Calculations on Fe₃In₄Mn₂ (space group P3̄m1, no. 164) (at a pressure of 12 GPa) with vdW-DF-cx yield a density of electronic states g(E) within roughly 0.2 eV on either side of the Fermi level of 0.628 states/eV per atom, a spin polarization around the Fermi energy of -22.45 % and a highest spin moment of any atom of 2.949 μ_B.
With DFT (r2SCAN), we obtain for Cu₂Ga₂Sn (space group P3̄m1, no. 164) (at the lattice parameters of Rh₂Ga₂Sn) a density of electronic states g(E) within roughly 0.2 eV on either side of the Fermi level of 0.323 states/eV per atom.
With DFT (LDA), we obtain for Hg₃SnTe₅Zn (space group R3m, no. 160) (remark: doubtful) a density of electronic states g(E) within roughly 0.2 eV on either side of the Fermi level of 0.284 states/eV per atom.
With r2SCAN-L, we obtain for Pt2GaSi (space group P21/m) a density of electronic states g(E) within roughly 0.2 eV on either side of the Fermi level of 0.227 states/eV per atom.
With DFT (LDA), we obtain for GaRhV₆ (space group Pm3̄, no. 200) a density of electronic states g(E) within roughly 0.2 eV on either side of the Fermi level of 1.171 states/eV per atom.
Calculations on Ag₂P₂Sn (space group P3̄m1, no. 164) with DFT-PBEsol yield a density of electronic states g(E) within roughly 0.2 eV on either side of the Fermi level of 0.408 states/eV per atom.
Calculations on Ti2Sn (space group P63/mmc) with DFT (r2SCAN) (remark: doubtful: the average over energy may be far from the value at the Fermi level itself, and can even change the other way) yield a density of electronic states g(E) within roughly 0.2 eV on either side of the Fermi level of 0.472 states/eV per atom.
With rev-vdW-DF2, we obtain for Co₄Pd (space group I4/mmm, no. 139) a density of electronic states g(E) within roughly 0.2 eV on either side of the Fermi level of 1.095 states/eV per atom, a spin polarization around the Fermi energy of -70.22 % and a highest spin moment of any atom of 1.706 μ_B.
Calculations on TaRhCoZn (space group F-43m) (+2.4% biaxial strain in the (110) plane) with DFT (r2SCAN) yield a density of electronic states g(E) within roughly 0.2 eV on either side of the Fermi level of 0.410 states/eV per atom, an average Fermi velocity of 3.020 10⁵ m/s, a spin polarization around the Fermi energy of 84.31 % and a highest spin moment of any atom of 1.316 μ_B.
Calculations on AlB2-type NbB2 (space group P6/mmm) (+3.6% biaxial strain in the (10-10) plane, other dimensions held) with WC yield a density of electronic states g(E) within roughly 0.2 eV on either side of the Fermi level of 0.398 states/eV per atom and an average Fermi velocity of 7.335 10⁵ m/s.
With HISS, we obtain for AlZn₇ (space group Fm3̄m, no. 225) a density of electronic states g(E) within roughly 0.2 eV on either side of the Fermi level of 0.295 states/eV per atom.
With DFT-PBEsol, we obtain for Au₄CuSn₄ (space group I4̄2m, no. 121) a density of electronic states g(E) within roughly 0.2 eV on either side of the Fermi level of 0.437 states/eV per atom.
With hybrid DFT (HSE06), we obtain for Cd₂In₃MnZn (space group C2/m, no. 12) (remark: doubtful) a density of electronic states g(E) within roughly 0.2 eV on either side of the Fermi level of 0.391 states/eV per atom.
With HSE03, we obtain for CoGa₂SrZn (space group P4/mmm, no. 123) a density of electronic states g(E) within roughly 0.2 eV on either side of the Fermi level of 0.590 states/eV per atom.
With HSE12+SOC, we obtain for Al₄Au₃GeLa₂ (space group P4̄m2, no. 115) (uniaxial [100] strain of -1%) a density of electronic states g(E) within roughly 0.2 eV on either side of the Fermi level of 0.288 states/eV per atom.
Calculations on AsInMgSn (space group P4mm, no. 99) with WC yield a density of electronic states g(E) within roughly 0.2 eV on either side of the Fermi level of 0.452 states/eV per atom.
Calculations on Fe₃Ta (space group Pm3̄m, no. 221) with DFT-PBEsol yield a density of electronic states g(E) within roughly 0.2 eV on either side of the Fermi level of 1.068 states/eV per atom, an average Fermi velocity of 3.355 10⁵ m/s, a spin polarization around the Fermi energy of -39.65 %, a VRH shear modulus G of 87.06 GPa, a Young's modulus (Voigt–Reuss–Hill average) of 233.7 GPa and an elastic tensor component C11 of 302.9 GPa.
Calculations on cobalt mononitride (CoN) (space group P6₃mc, no. 186) with WC yield a density of electronic states g(E) within roughly 0.2 eV on either side of the Fermi level of 0.666 states/eV per atom and an average Fermi velocity of 4.319 10⁵ m/s.
With r2SCAN+SOC, we obtain for BiNb₂Ni (space group P2₁/m, no. 11) ((010) biaxial strain, ε = +0.5%) a density of electronic states g(E) within roughly 0.2 eV on either side of the Fermi level of 0.826 states/eV per atom, an E_strained − E_unstrained of 0.362 meV/atom and a mean in-plane stress (negative in compression) of 0.507 GPa.
Calculations on C₃Sb₂Ta₅ (space group R3̄m, no. 166) with HSE12s yield a density of electronic states g(E) within roughly 0.2 eV on either side of the Fermi level of 0.438 states/eV per atom.
Calculations on AgCu₅P (space group P4/mmm, no. 123) with DFT (LDA) yield a density of electronic states g(E) within roughly 0.2 eV on either side of the Fermi level of 0.332 states/eV per atom.
Calculations on Bi₂KTlZn₂ (space group P3̄m1, no. 164) with r2SCAN-L yield a density of electronic states g(E) within roughly 0.2 eV on either side of the Fermi level of 0.072 states/eV per atom.
With DFT-PBEsol, we obtain for CuNi₅ (space group P6̄m2, no. 187) ((0001) biaxial strain, ε = -0.75%) a density of electronic states g(E) within roughly 0.2 eV on either side of the Fermi level of 1.651 states/eV per atom, a spin polarization around the Fermi energy of -77.19 %, a highest spin moment of any atom of 0.623 μ_B, a magnetocrystalline anisotropy energy E_MCA (positive favors an easy axis) of -0.041 meV/atom, an E_MCA/V (easy axis positive) of -0.631 MJ/m³ and an orbital contribution to the magnetic moment of the most magnetic element of 0.042 μ_B.
Calculations on Co₂Ta₃V (space group Fmm2, no. 42) (uniaxial [001] strain of +1%) with optB88-vdW yield a density of electronic states g(E) within roughly 0.2 eV on either side of the Fermi level of 0.922 states/eV per atom.